The recoil ejection of Cu from the surface of initially adsorbate-free Cu(110) slab with Cl added at an areal density of 11.2 nm⁻² (out-of-plane outward kick to Cu, surface bonds 3 Cu-Cu and 3 Cu-Cl, 0.84 Å below the highest atom, 0.72 nm² cell, T 0 K) was studied in DFT (r2SCAN) (remark: this method missed its lab check on differences between elements' cohesive energies), where its energy required to fully detach neutral Cu without re-optimisation of any atomic positions equals 5.15 eV.
The B step (close-packed, with a triangular microfacet) on the Ti-ended (111) surface of TiN (Fm-3m) (unreconstructed, one layer high, from the vicinal (331) surface with terraces 6.0 Å wide, second lowest-energy edge termination in PBEsol at midway chemical potentials, whose least coordinated atom is Ti with 2 neighbours, with 0.33 fewer N atoms per period than the crystal and its terraces would have) was studied in LDA on rescaled PBEsol geometries (remark: the same calculation in r2SCAN+rVV10 missed its lab check; the unreconstructed terrace may be unstable against steps), where its ledge energy per edge period with μ at the mean of its pure-element bounds equals 972 meV, its step energy per unit length at chemical potentials midway between the pure-element limits equals 328.9 meV/Å, its step formation energy per period in the Ti-rich limit (μ_Ti of pure Ti) equals 246 meV and its step formation energy per period in the N-rich limit (μ_N of pure N) equals 1698 meV.
Within B3LYP-D4/C-PCM, the intermediate in the aqueous cleavage of the Si-O bond of Si(OH)3-OAs(OH)2 (a cluster model of arsenic-doped oxide) by water (helped by NH3) (3 further explicit waters, etchant at 1 mol/L, associative path; at this point: adduct) is found to have a Si(central)–O(leaving) bond length of 1.809 Å.
Interstitial I in OsAl (Pm-3m) (most stable site, I takes a site of Al and pushes that atom out, I next to 8 Os and 7 Al, host Al displaced off the lattice sites) was studied in DFT (r2SCAN), where its energy quantum of the softest of the three localised iodine vibrations with the host held fixed equals 22 meV, its intermediate ħω of the three localized I modes in a rigid host lattice equals 25 meV and its highest I vibrational frequency ħω in the rigid-lattice approximation equals 27 meV.
Within r²SCAN ΔSCF, an O atom (neighbours Ga at 1.84 Å (which has 5 O), Ga at 1.87 Å (4 O)) in non-crystalline In–Ga–Zn oxide with [In]:[Ga]:[Zn] = 2:3:1 (sample 5, generated by quenching, no defect introduced) (remark: not checked against measurements; a learned potential made the glass) is found to have a core-electron binding energy shift ΔCEBE of O 1s from the O mean in the defect-free film of -0.29 eV.
Within RPBE, interstitial B at the Σ5 (210)[001] symmetric tilt grain boundary in CsCl-type NiAl (coverage of 1 B per 0.37 nm² of grain boundary, strained in tension perpendicular to the boundary at 0 K without Poisson contraction, 88-site bicrystal supercell with a smallest lateral dimension of 5.7 Å and boundaries separated by 14 Å) (remark: not checked against measurements; usually a few % past an instability) is found to have a theoretical tensile strength from the maximum of the normal stress–strain curve of 16.4 GPa.
A neutral Sb atom on Si's site in hydrogen-terminated Si(001)-2×1 surface with an in-plane strain of +1.5% (A_cell = 2.44 nm²) was studied in r²SCAN+rVV10, where its Hirshfeld charge of the Sb atom (in the top atomic layer) equals 0.22 e, its Hirshfeld charge of the Sb atom (in the second atomic layer) equals 0.13 e and its Hirshfeld charge of the Sb atom (in the top atomic layer, without that site's H) equals 0.05 e.
An Al vacancy in rhombohedral perovskite lanthanum aluminate (total magnetic moment 2 μB for q = +1 and 1 μB for q = 0, metastable configuration at q = 0) was studied in DD-r²SCAN (remark: the same atoms are lower as another defect; the carrier changes its orbital on the way; from an extrapolated curve; such barriers missed their lab check, and real ones can be far lower), where its classical electron capture barrier at charge +1 from the configuration coordinate diagram equals 1.85 eV and its classical hole trapping barrier from configuration-coordinate potential energy curves, defect charge 0 before capture equals 0.00 eV.
Within DD-r²SCAN, the O self-interstitial adjacent to the O self-interstitial in monoclinic IGZO (P2/m) (ordered-cation model, N↑ − N↓ equivalent to 0 μB at q = 0 and 1 μB at q = -1, q = 0 not in its lowest-energy configuration but a metastable one) (remark: a lower electronic state was found; it has rearranged away from the named sites; one charge is never the lowest (negative U); the pair isn't bound at some charges; from an extrapolated curve; such values missed their lab check) is found to have a Franck–Condon relaxation energy in charge state -1 after a vertical transition from charge state 0 of 4.68 eV.
single-layer CuYP₂S₆ with the CuInP₂S₆ structure (in a form with the mobile ion in the middle plane, moved towards the other metal, on the polar form's lattice) was studied in r²SCAN+rVV10 (remark: not checked against measurements), where its energy measured from the polar state equals 134.56 meV per 10-atom cell.
An N atom (in a molecule with no bond to the surface; bonded to C and Mo; one of 2 alike) of intact adsorbed Mo(NtBu)2(NMe2)2 on α-cristobalite SiO2(101) with 4.9 single silanols per nm² (coverage 0.61 per nm²) was studied in r²SCAN ΔSCF on r²SCAN+rVV10 geometries (remark: not checked against measurements), where its core-level N 1s binding-energy shift (relative to N bonded to C and Mo in gaseous Mo(NtBu)2(NMe2)2) equals 1.00 eV, its initial-state part of the N 1s shift (relative to N bonded to C and Mo in gaseous Mo(NtBu)2(NMe2)2) equals 1.54 eV and its final-state (screening) part of the N 1s shift (relative to N bonded to C and Mo in gaseous Mo(NtBu)2(NMe2)2) equals -0.54 eV.
tetragonal titanium aluminide (P4/mmm) (CuAu-type (L1_0), balanced biaxial tension within (001), zero stress normal to the plane) was studied in RPBE, where its average in-plane true stress at 0.8% biaxial strain equals 1.33 GPa, its average in-plane true stress at 2% biaxial strain equals 3.10 GPa, its average in-plane true stress at 4% biaxial strain equals 5.29 GPa and its average in-plane true stress at 6% biaxial strain equals 7.12 GPa.
Within RPBE//r²SCAN+rVV10, the removal of one surface atom as ZrCl4(g) on initially clean m-ZrO₂(001) with 8.4 HCl/nm² adsorbed (rearranged structure) (1.07 nm² slab cell) (remark: not checked against measurements; a rebuilt layer, which a real surface needn't reach; an upper bound) is found to have a lowest-energy removal cost among the sites examined, any ligands taken off the surface of -0.59 eV.
Within r²SCAN+rVV10, a shorted capacitor of polar (Pca21) Hf0.5Zr0.5O2 (001) on Ti-ended TiN(111) and under Au(111) (8 cation planes thick, ordered alloy, rock-salt TiN and fcc Au strained to fit the film, abrupt single-domain model, polarization counted from cubic fluorite, polarized away from the top interface) (remark: not checked against measurements; the film became distorted at an interface) is found to have a normalized out-of-plane polarization P/P_bulk in the middle of the film of 64 %.
water attack on cluster-modeled Nb₂O₅ (NbO(OH)₂-ONbO(OH)₂) with Nb-O bond rupture in aqueous solution (extra explicit H2O: 3, medium: pure water, reaction: hydrolysis) was studied in PBE0-D3(BJ)/SMD//B3LYP-D4 (remark: this method missed its lab check; the metal has fewer neighbors than in many solids, so may react far more easily than its film; the metal may hold too few waters; ωB97M-V's barriers on metals are below measured ones; forms with a further bridge, which can be much lower, were left out), where its Gibbs free energy barrier at 25 °C (largest rise from the reactants or any preceding minimum) equals 33.5 kJ mol⁻¹ and its log10(k_Eyring/s⁻¹) per bond at 25 °C in pure water equals 6.9.
An O interstitial defect adjacent to a Si vacancy in zincblende SiGe (F4̄3m) (chemically ordered alloy, total spin moment of 1 μ_B in the -1 charge state and 0 μ_B in the -2 charge state) was studied in HISS (remark: the same atoms are lower as another defect; such barriers missed their lab check, and real ones can be far lower), where its classical electron capture barrier at charge -1 from the configuration coordinate diagram equals 0.01 eV, its nonradiative electron capture barrier in the Marcus approximation, charge state -1 before capture equals 0.01 eV and its Marcus-theory energy barrier to hole capture, initial charge -2 equals 1.34 eV.
Si–Ge bond scission in aqueous Si(GeH₃)₃-GeH₃, a molecular model of SiGe, by H2O with the aid of H₃PO₄ (explicit solvation by 3 extra waters, 1 molar etchant, direct channel, not via an adduct) was studied in ωB97M-V/SMD//B3LYP-D4 (remark: this method missed its lab check), where its ΔEel(separated reactants → reactant complex) equals -28.2 kJ mol⁻¹, its electronic energy of the reaction intermediate (bond broken, new group bound to the centre) relative to the isolated reactants equals 78.4 kJ mol⁻¹, its electronic energy of the transition state involving 2 hydrogen transfers (TS2) referenced to the infinitely separated reactants equals 94.3 kJ mol⁻¹ and its product complex (PC) electronic energy relative to infinitely separated reactants equals -45.3 kJ mol⁻¹.
the gas-phase dissociative ionization e⁻ + CoCp(PMe3) → Co(PMe3)⁺ + Cp + 2 e⁻ was studied in B2GP-PLYP-D3(BJ)//ωB97X-D3(BJ) (remark: not checked against measurements), where its thermodynamic threshold (T = 0 K) equals 9.29 eV.
Within DFT (r2SCAN), cleavage through a sheet of Mn on Ir sites in the (111) plane of Ir (Fm-3m) (3.91 Mn per nm² or 1 per 4 primitive cells of the plane, neutral cell, cut between atomic planes 2.22 Å apart) is found to have a largest local moment μ_max in the unrelaxed, widely separated halves of 3.77 μ_B.
V_O defect in the interface region of a-ZrO₂ on a-SiO₂ (2.7 Å from interface 2 in a-SiO₂, coordinated by 2 Si) was studied in hybrid DFT (HSE06) (remark: one site in one model), where its total spin moment in charge state +1 equals 1 μ_B, its d_min(Si–Si) across the vacancy, q = +1 equals 4.53 Å and its largest atomic Hirshfeld spin population, on Si, charge state +1 equals 0.66 μ_B.
Within DFT (r2SCAN), diffusive transport of copper along the Ir(111)/TiN(111) coincidence interface (TiN terminated by Ti) (16:13 coincidence cell, rotation angle 13.9°, TiN strained by 0.8% and 0.8%) (remark: this method missed its lab check; an idealized interface) is found to have an excess energy of Cu on a substitutional site over the most favorable Cu configuration there of 0.00 eV.
Within LAK on r²SCAN geometries, Zn₂SnO₄ (P₄₁₂₂) with W at 6.25% of the Sn positions and a dopant density of 7.7×10^20 cm^-3 (neutral dopants on a regular lattice, r2SCAN cell of the dopant-free crystal, SOC off) (remark: not checked against measurements; dopant states pin the Fermi level, so the carrier count is an estimate) is found to have a spin magnetic moment per dopant atom of 1.1 μ_B, an on-site magnetic moment of tungsten of 0.87 μ_B and a magnetic moment μNN on the neighbors of W of 0.03 μ_B.
the elementary step HfF* → Hf* + F* over the Si-terminated (210) surface of HfSi (cell axes b < c < a) was studied in optB88-vdW//rev-vdW-DF2 (remark: this method puts whole depositions too far uphill), where its reaction energy E_rxn, non-interacting separate adsorbates equals 0.92 eV.
zinc-blende-type GaN alloyed with Sr and Ge at cation fractions of 16.7% and 16.7%, respectively (zero external stress, random alloy modelled by one Ga₃₂Sr₈Ge₈N₄₈ SQS) was studied in HSE06 on r²SCAN+rVV10 geometries (remark: not checked against measurements), where its valence band offset relative to the wurtzite phase (anion-aligned) equals 0.08 eV and its CBM offset from the wurtzite phase with alignment at the anions equals -0.06 eV.